Simulation summary

Hf2V2S3Se5, sheet / DFT-PBEsol / lattice constant a 3.446 Å / lattice constant b 11.97 Å / mean distance to the nearest neighbour 2.470 Å / height between the outermost atoms 3.312 Å / mean distance from Hf to its 6 nearest neighbours 2.557 Å
CoPd, (100) film, roughly 8 Å in thickness, corresponding to a {110} face of the cubic parent / DFT-PBEsol / lattice constant a 3.545 Å / lattice constant b 5.425 Å / mean distance to the nearest neighbour 2.429 Å / height between the outermost atoms 6.658 Å
FeCo2Sn3 (space group Pmma), Ge_Sn (next to 2 Co and 4 Fe), with 16.7% germanium / DFT-PBE / lattice constant a 5.221 Å / lattice constant b 4.193 Å / lattice constant c 9.198 Å / mean distance from the doped site to its 6 nearest neighbours 2.542 Å / change in volume per atom -3.447 %
bcc In / DFT-PBEsol / lattice constant a 3.724 Å
Sc2GaAlO6 (space group R3) / DFT-r2SCAN / lattice constant a 5.097 Å / lattice constant c 13.77 Å
Ag3VO4 (space group P-1) / DFT-r2SCAN / lattice constant a 4.988 Å / lattice constant b 5.624 Å / lattice constant c 9.548 Å
AlBN2 (space group Pm) / DFT-r2SCAN / lattice constant a 3.135 Å / lattice constant b 2.785 Å / lattice constant c 4.482 Å
ordered Bi2S1.5Te1.5, sheet / DFT-PBE / lattice constant a 4.243 Å / lattice constant b 7.357 Å / height between the outermost atoms 7.367 Å
Bi2Sb2Se3Te3, sheet / DFT-PBE / lattice constant a 4.255 Å / lattice constant b 7.378 Å / mean distance to the nearest neighbour 2.923 Å / height between the outermost atoms 7.301 Å / mean distance from Se to its 3 nearest neighbours 2.936 Å
Ag4PdCuSn2 (space group Pm), Zn_Pd, 1-in-4 replacement / DFT-PBEsol / lattice constant a 5.011 Å / lattice constant b 4.638 Å / lattice constant c 5.880 Å / mean distance from the doped site to its 12 nearest neighbours 2.906 Å / change in volume per atom 0.584 %
In6PAs5 (space group P3m1), Ga_In (site 2 of 6), 1-in-24 replacement / DFT-r2SCAN / lattice constant a 4.283 Å / lattice constant c 20.96 Å / mean distance from the doped site to its 4 nearest neighbours 2.478 Å / change in volume per atom -0.910 %
calcite-type ScBO3 (space group R-3c), N substituting for O, 16.7% N / DFT-r2SCAN / lattice constant a 4.818 Å / lattice constant c 15.47 Å / mean distance from the doped site to its nearest neighbour 1.441 Å / change in volume per atom 2.456 %
InCrO2Cl2 (space group Pmm2), vanadium-for-chromium substitution, 1-in-4 replacement / rev-vdW-DF2 / lattice constant a 3.395 Å / lattice constant b 3.936 Å / lattice constant c 7.978 Å / mean distance from the doped site to its 4 nearest neighbours 2.062 Å / change in volume per atom 0.274 %
SnSiGe2 (space group P3m1) / DFT-PBEsol / lattice constant a 4.107 Å / lattice constant c 20.35 Å
Co23B6 (space group Fm-3m), Fe substituting for Co (next to 4 Co), 1 in 23 / DFT-PBEsol / lattice constant a 10.27 Å / mean distance from the doped site to its 4 nearest neighbours 2.327 Å / change in volume per atom 0.073 %
HfZr2TaS8, Lu_Zr (site 1 of 2) in a sheet, 1-in-4 replacement / DFT-PBEsol / lattice constant a 6.201 Å / lattice constant b 7.138 Å / height between the outermost atoms 2.990 Å / mean distance from the doped site to its 6 nearest neighbours 2.621 Å / change in area per atom 2.206 %